{"compound": "silanol-terminated SiO₂ (α-cristobalite, (101) face) with 4.9 single ≡Si–OH sites per nm²", "system": "adsorbed product of the step OH* + CF3COOH → O2CCF3* + H2O, surface coverage 0.61 nm⁻²", "method": "r2SCAN on r2SCAN+rVV10 geometries", "remark": "the product may have lower forms", "vacuum level (VL) shift due to the adsorbate, referenced to the adsorbate-free surface [eV]": 0.06}